Computed values

| Crystal | Symmetry | Case | Functional | Remark | Energy of formation [eV] |
|---|---|---|---|---|---|
| Mo<sub>2</sub>SBr<sub>2</sub> | Cmcm, #63 | neutral Br antisite on the S site (6-fold site), relative to the pure elements, supercell of 30 atoms | r²SCAN+rVV10 | - | 3.04 |
| ordered YTa<sub>0.5</sub>Nb<sub>0.5</sub>O<sub>4</sub> | C2, #5 | neutral vacancy on the O sublattice (site 2 of 4), relative to the pure elements, supercell of 24 atoms | LDA | doubtful: it includes the strain energy of another functional's geometry | 6.51 |
| pyrochlore Cd<sub>2</sub>Sb<sub>2</sub>O<sub>7</sub> | - | neutral vacancy on the Sb sublattice, relative to the pure elements, supercell of 44 atoms | GGA-PBEsol | - | 12.91 |
| ordered AgCl<sub>0.5</sub>Br<sub>0.5</sub> | R-3m, #166 | neutral vacancy on the Br sublattice, -1.5% biaxial strain in the (0001) plane (cubic {111}), 28-atom supercell, referenced to the pure elements | GGA-PBE | - | 2.37 |
| zinc blende InAs | - | neutral In antisite on the As site, As-rich case, periodic cell with 32 atoms | SevenNet-0 (machine-learned potential) | - | 1.63 |
| ordered Si<sub>2.5</sub>Ge<sub>0.5</sub>C<sub>2</sub> | Cm, #8 | neutral vacancy on the C sublattice (site 2 of 2), relative to the pure elements, supercell of 30 atoms | GGA-PBEsol | doubtful: it includes the strain energy of another functional's geometry | 3.17 |
| ordered Sn<sub>0.1</sub>Si<sub>0.4</sub>Ge<sub>0.5</sub> | Cm, #8 | neutral vacancy on the Ge sublattice (site 3 of 5), relative to the pure elements, supercell of 30 atoms | LDA | - | 2.15 |
| Hg<sub>2</sub>Cd<sub>5</sub>SeTe<sub>6</sub> | Imm2, #44 | neutral Cd antisite on the Hg site, relative to the pure elements, supercell of 28 atoms | r²SCAN+D3(BJ) | doubtful: it includes the strain energy of another functional's geometry | -0.73 |
| ordered W<sub>0.5</sub>Mo<sub>0.5</sub>SSe | P-6m2, #187 | neutral Se antisite on the S site, relative to the pure elements, supercell of 24 atoms | rev-vdW-DF2 | - | 0.58 |
| beta-Si<sub>3</sub>N<sub>4</sub> | - | neutral native Si interstitial, Si-rich case, periodic cell with 28 atoms | GGA-PBEsol | - | 5.94 |
| BaK<sub>3</sub>Se<sub>2</sub>Cl | P4/mmm, #123 | neutral vacancy on the Cl sublattice, relative to the pure elements, supercell of 28 atoms | PET-OMat-S (machine-learned potential) | - | 4.09 |
| Cd3SSeTe | P3m1 | neutral Te antisite on the S site, -1.5% biaxial strain in the (0001) plane of the ordered structure, 24-atom supercell, referenced to the pure elements | PBEsol+D3(BJ) | doubtful: it includes the strain energy of another functional's geometry | 0.61 |
| LiBiSe2 | R-3m | neutral Li-on-Bi antisite, 28-atom cell, from the pure elements | PBE+D3(BJ) | doubtful: it includes the strain energy of another functional's geometry | 0.60 |
| ordered W<sub>0.5</sub>Mo<sub>0.5</sub>O<sub>3</sub> | Pm, #6 | neutral vacancy on the Mo sublattice, relative to the pure elements, supercell of 32 atoms | GGA-PBE | doubtful: it includes the strain energy of another functional's geometry | 10.17 |
| ordered Ge<sub>0.8</sub>Si<sub>0.2</sub> | C2/m, #12 | neutral native Si interstitial, Si-rich case, periodic cell with 30 atoms | MACE-MPA-0 (machine-learned potential) | - | 2.89 |
| Ga<sub>4</sub>Na | I4/mmm, #139 | neutral B interstitial, Ga-rich case, periodic cell with 25 atoms | GGA-PBEsol | doubtful | 2.91 |